Calculated properties

## half-Heusler ZrNiBi
MACE-MPA-0 (machine-learned potential) results
longitudinal wave speed cL in a polycrystal: 4.333 km s⁻¹
speed of sound (shear waves, polycrystal): 2.240 km s⁻¹
ΘD (elastic): 273.0 K

## L12 ZrRh3, Hf incorporated on the Zr sublattice, on 1 of 8 sublattice sites
AM05 results
average DOS within approximately ±0.4 eV of the Fermi level: 0.948 states/eV per atom